Simulation summary

We ran r2SCAN+rVV10 on TlGeBrCl2 (Cm, #8) and found that its formation energy from the elements is -0.94 eV/atom. When ScCuBe4 (Cmmm, #65) is calculated with r²SCAN, the formation energy from the elements is -0.22 eV/atom. When Ra2Pd (Pa-3, #205) is calculated with r²SCAN, the formation energy from the elements is -0.33 eV/atom. When Pt2In6Te (I4/mmm, #139) is calculated with PBE, the formation energy from the elements is -0.32 eV/atom. We ran r²SCAN on Sr(PF6)F (P2_1/c, #14) and found that its formation energy from the elements is -3.33 eV/atom. We ran r²SCAN on V2IrB2 (P4/mbm) and found that its formation energy from the elements is -0.70 eV/atom. When Hf13Pd13Be4Sn12 (R3, #146) is calculated with r²SCAN, the formation energy from the elements is -0.64 eV/atom. When Zr4BSe3 (R3m, #160) is calculated with r²SCAN, the formation energy from the elements is -1.37 eV/atom. When CsWAsO6 (P312, #149) is calculated with r²SCAN, the formation energy from the elements is -1.89 eV/atom. When LiBeBN2 (Pmm2, #25) is calculated with r²SCAN, the formation energy from the elements is -1.00 eV/atom. We ran r2SCAN+rVV10 on sodium hafnate (C2/m, #12) and found that its formation energy from the elements is -2.89 eV/atom. We ran r2SCAN+rVV10 on Cs2Rb3AgSb2 (R-3m, #166) and found that its formation energy from the elements is -0.53 eV/atom.